Calculated properties

- zirconium rhodium germanide ZrRh3Ge2 (space group P63/mmc, no. 194), Ga substitutional on Ge, 1/12 substitution: DFT (r2SCAN) lattice constant a 4.250 Å, lattice constant c 11.73 Å, mean distance from the doped site to its 7 nearest neighbours 2.592 Å, change in volume per atom 0.015 %
- Co-Cu-Al compound CoCu5Al (space group R3m, no. 160): MACE-MPA-0 (machine-learned potential) bulk modulus 133 GPa
- Ti-Ru-Sn compound Ti4Ru5Sn (space group P4/mmm, no. 123), (110) facet, 8.7 Å thick film: DFT (PBEsol) density of states within about 0.2 eV of the Fermi level 0.652 states/eV per atom
- calcium ruthenium iridium silicide Ca2RuIr3Si4 (space group P-4m2, no. 115), neutral Ru self-interstitial, 40-atom simulation cell, with respect to the elemental phases: MACE-MPA-0 (machine-learned potential) formation energy 2.70 eV
- Ag2Al7 (space group P-31m), (11-20) surface, 10.2 Å film: MGGAC density of states within about 0.2 eV of the Fermi level 0.285 states/eV per atom
- tin zinc telluride SnZnTe2 (space group P63mc, no. 186): PET-OMAD-S+D3(BJ) (machine-learned potential) shear modulus (Hill average) 14.94 GPa, Young's modulus (Hill average) 38.95 GPa, elastic constant C11 58.73 GPa, elastic constant C12 24.09 GPa, elastic constant C13 15.08 GPa, elastic constant C33 72.02 GPa
- Zr4TiC5 (space group C2/m), Na substituting for Zr (site 1 of 2), 1 in 12: DFT (PBEsol) substitution energy 7.28 eV
- NaTmS2O8 (space group P21/m, no. 11): CHGNet 0.3.0 (machine-learned potential) volume 14.0 Å³/atom
- W3MoS3Te5 (space group P1, no. 1), neutral Te-site vacancy (site 1 of 5), 24 atoms per supercell: hybrid DFT (HSE06) calculated widest gap near the Fermi level 0.230 eV, calculated gap between filled and empty levels 0.230 eV
- hafnium titanium nitride Hf2Ti2N3 (space group C2/m, no. 12): OFR2 density of states within about 0.2 eV of the Fermi level 0.440 states/eV per atom
- Pd2Ag7 (space group P-31m), (0001) surface, 13.9 Å film: DFT (PBEsol) calculated band gap 0.00 eV
- tantalum ruthenium germanide TaRu3Ge2 (space group P4/mmm, no. 123), (110) facet, 8.5 Å thick film: DFT (r2SCAN) density of states within about 0.2 eV of the Fermi level 0.376 states/eV per atom
- yttrium palladium silicide YPd7Si2 (space group I4/mmm, no. 139), neutral O in an interstitial position, 30 atoms per supercell: r2SCAN+D3(BJ)-ATM density of states within about 0.4 eV of the Fermi level 0.272 states/eV per atom
- gallium(III) phosphide (GaP) (space group P42/mnm, no. 136): GW (G0W0 from HSE06) calculated band gap 2.15 eV; vs experiment: GaP (phase not stated): band gap 2.34 eV (77 K, indirect)
- thallium iron bromide TlFeBr3 (space group Pnma, no. 62), (010) facet, 7.6 Å thick film: DFT (PBEsol) mean distance to the nearest neighbour 2.543 Å, distance between the film's outermost nuclei 8.700 Å, shortest distance between two atoms 2.387 Å
- Mg-La-Ir-Rh compound Mg4La2IrRh (space group Amm2, no. 38), (010) facet, 4.1 Å thick film: r2SCAN+SOC work function 3.03 eV
- barium titanium tin oxide Ba2TiSnO6 (space group Fm-3m, no. 225), F substitutional on O, 1/24 substitution: PBEsol+U net spin moment of the cell 0.998 μB, largest spin moment on one atom 0.421 μB
- Y-Pd-Ni compound Y4PdNi (space group C2/c, no. 15), (001) facet, 10.2 Å thick film: GAM density of states within about 0.2 eV of the Fermi level 1.295 states/eV per atom
- In4GaAsSb4 (space group R3m), (11-20) surface, 4.5 Å film: PET-OMAD-S (machine-learned potential) surface energy 0.39 J/m2
- indium gallium arsenide In3Ga5As8 (space group P1, no. 1), neutral As-site vacancy (site 8 of 8), 32-atom simulation cell, with respect to the elemental phases: DFT (r2SCAN) formation energy 3.07 eV
- barium strontium niobium oxide Ba3SrNb2O9 (space group P-3m1, no. 164), Sn substitutional on Nb, 1/4 substitution: DFT (PBEsol) net spin moment of the cell 0.922 μB, largest spin moment on one atom 0.268 μB
- HfZr2CN2 (space group I4/mmm, no. 139), (110) facet, 4.6 Å thick film: PET-OMAD-S (machine-learned potential) surface energy 1.60 J/m2
- Be3ZnCd2Se3Te3 (space group P31m): TPSSh calculated band gap 2.20 eV
- Y-Zr-Pd compound YZr2Pd9 (space group P4/mmm, no. 123), neutral Pd-site vacancy (site 2 of 4), 24-atom simulation cell, with respect to the elemental phases: DFT (PBEsol) formation energy 2.39 eV
- In-Sn-Bi compound In3SnBi (space group P21/m, no. 11): DFT (PBEsol) volume 27.1 Å³/atom
- copper zinc tin sulfide (Cu2ZnSnS4) (space group I-42m, no. 121), Ag substitutional on Cu, 1/10 substitution: HSEsol calculated widest gap near the Fermi level 1.069 eV, calculated gap between filled and empty levels 1.069 eV
- lanthanum thallium sulfide LaTl5S4 (space group C2/m, no. 12): DFT (PBEsol) hole mass (harmonic mean over directions) 0.335 m_e, shear modulus (Hill average) 11.89 GPa, Young's modulus (Hill average) 30.16 GPa, Poisson's ratio (Hill average) 0.269, longitudinal speed of sound in a polycrystal 2.251 km/s
- barium magnesium phosphide Ba2MgP2 (space group Ibam, no. 72), O substitutional on P, 1/12 substitution: DFT (r2SCAN) lattice constant a 6.959 Å, lattice constant b 13.05 Å, lattice constant c 6.453 Å, mean distance from the doped site to its 2 nearest neighbours 2.034 Å, change in volume per atom -2.623 %
- silver fluoride Ag2F5 (space group C2/c, no. 15): DFT (r2SCAN) (remark: doubtful: it relaxed to a cell whose proportions differ from the given one's by over 8%) formation energy -1.20 eV/atom
- monoclinic tungsten diphosphide, Sb substitutional on W, 1/12 substitution: r2SCAN+SOC density of states within about 0.4 eV of the Fermi level 0.327 states/eV per atom
- BaSrCuGe (space group R3m), (11-20) surface, 4.3 Å film: DFT (r2SCAN) density of states within about 0.2 eV of the Fermi level 0.590 states/eV per atom
- Rb2AcLaS4 (space group P2/m), As substituting for S (next to 2 Ac, 1 La and 3 Rb), 1 in 16: hybrid DFT (HSE06) calculated widest gap near the Fermi level 1.520 eV, calculated gap between filled and empty levels 1.116 eV, net spin moment of the cell 1 μB, largest spin moment on one atom 0.610 μB